First-principles data

| Crystal | Symmetry | Theory | Result |
|---|---|---|---|
| Al<sub>4</sub>La<sub>3</sub>LuO<sub>12</sub> | Im-3m | HSE06 | density 7.038 g/cm3; average nearest-neighbor distance 2.027 Å; lattice parameter a 7.493 Å; mean separation ⟨d⟩ between lanthanum and its 12 closest neighbors 2.659 Å; mean separation ⟨d⟩ between lutetium and its 12 closest neighbors 2.621 Å |
| AlNa<sub>2</sub>ScSe<sub>3</sub>Te | C2/m | HSE06 | density 4.220 g/cm3; average nearest-neighbor distance 2.748 Å; lattice parameter a 13.69 Å; unit-cell parameter b 7.801 Å; c-axis length 8.415 Å; conventional-cell β 122.3 deg |